r²SCAN run on triclinic Ba₂Co₂As₂N (space group P-1, triclinic) finished: elastic stiffness C11 = 112 GPa, elastic stiffness C12 = 25.5 GPa, elastic stiffness C13 = 37.2 GPa, elastic stiffness C22 = 134 GPa, elastic stiffness C23 = 31.0 GPa, elastic stiffness C33 = 81.7 GPa
r2SCAN+rVV10 run on monoclinic RbAmPS₄ (space group P2₁/m, monoclinic) finished: effective density of states in the valence band at 300 K = 2.8e+20 cm⁻³, separation of the two highest valence bands in the VBM spin channel = 0.05 eV, depth of the opposite-spin valence-band top below the VBM = 2.41 eV
r²SCAN run on Ba2Cu2F7 (space group P-1) finished: modulus of elasticity in shear = 13.9 GPa, Young's modulus = 37.4 GPa, Poisson's ratio = 0.35, density = 4.74 g/cm³, bulk modulus (K) = 36.8 GPa, AU = 3.1
r2SCAN+U run on monoclinic Sr₂MnTaO₆ (space group C2/m, monoclinic) finished: theoretical VBM–CBM gap = 0.95 eV
r²SCAN run on monoclinic CaSc₃Zr₂N₆ (space group C2/m, monoclinic) finished: colour parameter L* = 53, a* value = -7, CIELAB yellow-blue coordinate b* = -10, chroma C* = 12
r2SCAN+rVV10 run on NH4C2HO4 (space group P21/c) finished: hole effective mass at 23° from [101] = 1.2 m_0, mh* (∥ b) = 5.2 m_0, hole effective mass at 4° from [10−1] = 33 m_0
r2SCAN+rVV10 run on triclinic YPTeS₃ (space group P-1, triclinic) finished: formation energy = -1.04 eV/atom
r²SCAN run on hexagonal CaCuAs (space group P6₃/mmc, hexagonal) finished: B0 = 71 GPa
r2SCAN+rVV10 run on rhombohedral TlS (thallium monosulfide) (space group R-3m, rhombohedral) finished: number of electrons in occupied 6s states per Tl atom = 1.5, mean energy of the filled thallium 6s states measured from the Fermi level = -5.43 eV, number of electrons in occupied 6p states per Tl atom = 1.2, number of electrons in occupied 3p states per S atom = 4.5, mean energy of the filled sulfur 3p states measured from the Fermi level = -2.74 eV
r²SCAN run on Rb2Np3HfO12 (space group R-3m) finished: formation energy = -3.02 eV/atom
r²SCAN run on tetragonal Y₃Cu₂Al (space group P4/mmm, tetragonal) finished: volume per atom = 21.7 A^3/atom
r²SCAN run on rhombohedral LaMgPd₄Zn₂ (space group R-3m, rhombohedral) finished: ε2 at 0.5 eV excluding the intraband (Drude) term = 93, ε2 at 0.75 eV excluding the intraband (Drude) term = 71, ε2 at 1 eV excluding the intraband (Drude) term = 40, ε2 at 1.25 eV excluding the intraband (Drude) term = 22, ε2 at 1.5 eV excluding the intraband (Drude) term = 19, ε2 at 2 eV excluding the intraband (Drude) term = 11
r2SCAN+rVV10 run on TlGaZrCl6 (space group P-31c) finished: ΔE(VB1–VB2) = 0.01 eV
HSE run on triclinic ordered Ba₀.₂₅Sr₀.₇₅CoO₃ (space group P1, triclinic) finished: theoretical direct band gap = 2.84 eV
r2SCAN+U run on Mn7F18 (space group P-1) finished: theoretical VBM–CBM gap = 0.12 eV
r²SCAN run on CsBi(SeO4)2 (space group R-3) finished: number of electrons in occupied 4p states per Se atom = 1.4, Se 4p-band center vs. VBM (occupied states) = -5.42 eV, number of electrons in occupied 2p states per O atom = 4.9, O 2p-band center vs. VBM (occupied states) = -2.38 eV